We ran PET-OMat-S (machine-learned potential) on HfNiSi2 in P4/nmm and found that its modulus of rigidity (Hill average) is 86.61 GPa, its Hill-averaged Young's modulus is 215.6 GPa, its elastic modulus C11 is 236.1 GPa, its elastic modulus C12 is 93.42 GPa, its elastic modulus C13 is 97.85 GPa and its elastic modulus C33 is 217.0 GPa. When HgSnS2 in No. 160 is calculated with PET-OMAD-S (machine-learned potential), the modulus of rigidity (Hill average) is 13.64 GPa, the Hill-averaged Young's modulus is 36.83 GPa, the ν_H is 0.350, the longitudinal sound velocity v_l (polycrystalline) is 3.068 km s⁻¹, the isotropic aggregate V_S is 1.474 km s⁻¹ and the Debye temperature (elastic) is 167.9 K. When Y2NO in No. 166 is calculated with MACE-MPA-0 (machine-learned potential), the modulus of rigidity (Hill average) is 95.86 GPa, the Hill-averaged Young's modulus is 235.3 GPa, the elastic modulus C11 is 278.4 GPa, the elastic modulus C12 is 83.93 GPa, the elastic modulus C13 is 79.63 GPa and the elastic modulus C33 is 253.8 GPa. When ZrSi2O6 in No. 162 is calculated with PET-MAD-S 1.6 (machine-learned potential), the modulus of rigidity (Hill average) is 149.8 GPa, the Hill-averaged Young's modulus is 374.9 GPa, the elastic modulus C11 is 495.0 GPa, the elastic modulus C12 is 160.1 GPa, the elastic modulus C13 is 145.6 GPa and the elastic modulus C33 is 389.1 GPa. We ran PET-OMat-S (machine-learned potential) on Zn3BeMg2Te6 in No. 156 and found that its modulus of rigidity (Hill average) is 17.69 GPa, its Hill-averaged Young's modulus is 46.19 GPa, its elastic modulus C11 is 65.01 GPa, its elastic modulus C12 is 26.77 GPa, its elastic modulus C13 is 23.77 GPa and its elastic modulus C33 is 79.05 GPa. We ran PBEsol on Li2Be2PBi in No. 99 and found that its modulus of rigidity (Hill average) is 17.33 GPa, its Hill-averaged Young's modulus is 46.63 GPa, its elastic modulus C11 is 139.2 GPa, its elastic modulus C12 is 4.66 GPa and its elastic modulus C13 is 22.10 GPa. When Zr6GaSi in Pm-3 is calculated with PET-OMat-S (machine-learned potential), the modulus of rigidity (Hill average) is 37.19 GPa, the Hill-averaged Young's modulus is 99.08 GPa, the elastic modulus C11 is 167.0 GPa, the elastic modulus C12 is 63.91 GPa, the elastic modulus C44 is 29.83 GPa and the ν_H is 0.332. When CaZn3O4 in Pm-3m is calculated with PET-OMAD-S (machine-learned potential), the modulus of rigidity (Hill average) is 83.43 GPa, the Hill-averaged Young's modulus is 213.6 GPa, the highest Γ-point phonon frequency of the simulation cell is 568.6 cm^-1, the ν_H is 0.280, the longitudinal sound velocity v_l (polycrystalline) is 6.843 km s⁻¹ and the isotropic aggregate V_S is 3.783 km s⁻¹. When Ag6Al in C2/m is calculated with GFN1-xTB (tight binding) (remark: doubtful: it relaxed to a cell whose proportions differ from the given one's by over 8%), the modulus of rigidity (Hill average) is 21.70 GPa, the Hill-averaged Young's modulus is 60.49 GPa, the ν_H is 0.394, the longitudinal sound velocity v_l (polycrystalline) is 3.781 km s⁻¹, the isotropic aggregate V_S is 1.584 km s⁻¹ and the Debye temperature (elastic) is 201.7 K. When Al4Zr5Y in No. 123 is calculated with PET-OMat-S (machine-learned potential), the modulus of rigidity (Hill average) is 41.47 GPa, the Hill-averaged Young's modulus is 107.3 GPa, the elastic modulus C11 is 126.8 GPa, the elastic modulus C12 is 67.21 GPa, the elastic modulus C13 is 62.53 GPa and the elastic modulus C33 is 140.6 GPa. We ran PET-OMAD-S (machine-learned potential) on ZrHf2C2 in No. 166 and found that its modulus of rigidity (Hill average) is 101.8 GPa, its Hill-averaged Young's modulus is 251.7 GPa, its elastic modulus C11 is 328.3 GPa, its elastic modulus C12 is 80.97 GPa, its elastic modulus C13 is 74.84 GPa and its elastic modulus C33 is 316.3 GPa. When Ga3Fe2 in No. 164 is calculated with PET-OMat-S (machine-learned potential), the modulus of rigidity (Hill average) is 43.80 GPa, the Hill-averaged Young's modulus is 114.9 GPa, the elastic modulus C11 is 153.6 GPa, the elastic modulus C12 is 87.55 GPa, the elastic modulus C13 is 45.15 GPa and the elastic modulus C33 is 261.7 GPa. We ran HSE06 on TiZrGe2Te2 in No. 99 and found that its modulus of rigidity (Hill average) is 70.42 GPa, its Hill-averaged Young's modulus is 171.2 GPa, its elastic modulus C11 is 184.5 GPa, its elastic modulus C12 is 68.98 GPa, its elastic modulus C13 is 57.92 GPa and its elastic modulus C33 is 165.9 GPa. When antiperovskite Mg3NBi is calculated with PBEsol, the modulus of rigidity (Hill average) is 58.18 GPa, the Hill-averaged Young's modulus is 139.9 GPa, the elastic modulus C11 is 138.4 GPa, the elastic modulus C12 is 48.41 GPa, the elastic modulus C44 is 69.12 GPa and the highest Γ-point phonon frequency of the simulation cell is 419.3 cm^-1. When AlZn2LiO4 in No. 121 is calculated with MACE-MPA-0 (machine-learned potential), the modulus of rigidity (Hill average) is 49.77 GPa, the Hill-averaged Young's modulus is 130.4 GPa, the elastic modulus C11 is 148.0 GPa, the elastic modulus C12 is 89.90 GPa, the elastic modulus C13 is 101.6 GPa and the elastic modulus C33 is 147.1 GPa. We ran PET-OMat-S (machine-learned potential) on Nb2TaZrN4 in No. 99 and found that its modulus of rigidity (Hill average) is 103.8 GPa, its Hill-averaged Young's modulus is 277.3 GPa, its elastic modulus C11 is 459.2 GPa, its elastic modulus C12 is 281.4 GPa, its elastic modulus C13 is 152.1 GPa and its elastic modulus C33 is 458.5 GPa. When CrPt4 in I4/m is calculated with SevenNet-l3i5 (machine-learned potential) (remark: not the ground state), the modulus of rigidity (Hill average) is 61.61 GPa, the Hill-averaged Young's modulus is 168.2 GPa, the elastic modulus C11 is 281.9 GPa, the elastic modulus C12 is 162.3 GPa, the elastic modulus C13 is 183.9 GPa and the elastic modulus C33 is 249.8 GPa. When Ag2SrTe2 in No. 164 is calculated with HSE06 (remark: doubtful: the cell is unstable against strain in DFT), the modulus of rigidity (Hill average) is 9.49 GPa, the Hill-averaged Young's modulus is 26.44 GPa, the elastic modulus C11 is 67.32 GPa, the elastic modulus C12 is 29.71 GPa, the elastic modulus C13 is 27.93 GPa and the elastic modulus C33 is 64.68 GPa. When SnBePAs in No. 24 is calculated with PET-OMat-S (machine-learned potential), the modulus of rigidity (Hill average) is 43.78 GPa, the Hill-averaged Young's modulus is 107.4 GPa, the ν_H is 0.227, the longitudinal sound velocity v_l (polycrystalline) is 5.228 km s⁻¹, the isotropic aggregate V_S is 3.109 km s⁻¹ and the Debye temperature (elastic) is 369.1 K. When GaIn3N4 in No. 215 is calculated with PBEsol, the modulus of rigidity (Hill average) is 62.10 GPa, the Hill-averaged Young's modulus is 163.1 GPa, the highest Γ-point phonon frequency of the simulation cell is 596.0 cm^-1, the formation energy referenced to the F-43m phases of GaN and InN is 30.02 meV/atom, the ν_H is 0.313 and the empirically predicted hardness H_V is 9.377 GPa. When Sb2ZrO5 in No. 36 is calculated with SevenNet-0 (machine-learned potential), the modulus of rigidity (Hill average) is 22.37 GPa, the Hill-averaged Young's modulus is 54.40 GPa, the ν_H is 0.216, the longitudinal sound velocity v_l (polycrystalline) is 3.379 km s⁻¹, the isotropic aggregate V_S is 2.035 km s⁻¹ and the Debye temperature (elastic) is 266.2 K. When TiMo7 in Cmmm is calculated with PET-OMAD-S (machine-learned potential), the modulus of rigidity (Hill average) is 82.38 GPa, the Hill-averaged Young's modulus is 221.6 GPa, the ν_H is 0.345, the longitudinal sound velocity v_l (polycrystalline) is 5.968 km s⁻¹, the isotropic aggregate V_S is 2.902 km s⁻¹ and the Debye temperature (elastic) is 391.3 K. We ran PET-OMAD-S (machine-learned potential) on SnGe3O8 in No. 65 and found that its modulus of rigidity (Hill average) is 109.1 GPa, its Hill-averaged Young's modulus is 279.3 GPa, its ν_H is 0.280, its longitudinal sound velocity v_l (polycrystalline) is 7.485 km s⁻¹, its isotropic aggregate V_S is 4.138 km s⁻¹ and its Debye temperature (elastic) is 635.3 K. We ran SevenNet-0 (machine-learned potential) on Ca2AgIn in Fm-3m and found that its modulus of rigidity (Hill average) is 13.73 GPa, its Hill-averaged Young's modulus is 36.72 GPa, its elastic modulus C11 is 51.44 GPa, its elastic modulus C12 is 30.52 GPa, its elastic modulus C44 is 16.48 GPa and its ν_H is 0.337. We ran MACE-MPA-0 (machine-learned potential) on MoTiTa2P4 in No. 25 and found that its modulus of rigidity (Hill average) is 109.3 GPa, its Hill-averaged Young's modulus is 272.4 GPa, its ν_H is 0.246, its longitudinal sound velocity v_l (polycrystalline) is 6.090 km s⁻¹, its isotropic aggregate V_S is 3.535 km s⁻¹ and its Debye temperature (elastic) is 474.2 K. We ran PET-MAD-S 1.6 (machine-learned potential) on Ag2CdSnSe2Te2 in Fmm2 and found that its modulus of rigidity (Hill average) is 12.21 GPa, its Hill-averaged Young's modulus is 33.50 GPa, its ν_H is 0.372, its longitudinal sound velocity v_l (polycrystalline) is 3.219 km s⁻¹, its isotropic aggregate V_S is 1.454 km s⁻¹ and its Debye temperature (elastic) is 155.5 K. When LiHgSeI in R3m is calculated with PBEsol, the modulus of rigidity (Hill average) is 9.02 GPa, the Hill-averaged Young's modulus is 24.56 GPa, the elastic modulus C11 is 54.52 GPa, the elastic modulus C12 is 29.83 GPa and the elastic modulus C13 is 17.74 GPa. When Ag2SiSe3 in No. 14 is calculated with SevenNet-0 (machine-learned potential), the modulus of rigidity (Hill average) is 9.56 GPa, the Hill-averaged Young's modulus is 25.55 GPa, the ν_H is 0.336, the longitudinal sound velocity v_l (polycrystalline) is 2.724 km s⁻¹, the isotropic aggregate V_S is 1.355 km s⁻¹ and the Debye temperature (elastic) is 153.7 K. We ran PET-MAD-S 1.6+D3(BJ) (machine-learned potential) on KAgF6 in R-3m and found that its modulus of rigidity (Hill average) is 15.68 GPa, its Hill-averaged Young's modulus is 39.25 GPa, its elastic modulus C11 is 47.61 GPa, its elastic modulus C12 is 19.61 GPa, its elastic modulus C13 is 11.59 GPa and its elastic modulus C33 is 56.44 GPa. We ran MACE-MPA-0+D3(BJ) (machine-learned potential) on SrOBr in C2/m and found that its modulus of rigidity (Hill average) is 11.87 GPa, its Hill-averaged Young's modulus is 29.95 GPa and its ν_H is 0.262. When TlLa2MgN in No. 123 is calculated with SevenNet-l3i5 (machine-learned potential), the modulus of rigidity (Hill average) is 28.84 GPa, the Hill-averaged Young's modulus is 76.05 GPa, the elastic modulus C11 is 127.9 GPa, the elastic modulus C12 is 44.37 GPa, the elastic modulus C13 is 48.52 GPa and the elastic modulus C33 is 94.36 GPa. When InGaS2 in I4/mcm is calculated with PET-OMAD-S (machine-learned potential), the modulus of rigidity (Hill average) is 25.15 GPa, the Hill-averaged Young's modulus is 61.44 GPa, the elastic modulus C11 is 69.61 GPa, the elastic modulus C12 is 25.51 GPa, the elastic modulus C13 is 7.81 GPa and the elastic modulus C33 is 111.3 GPa.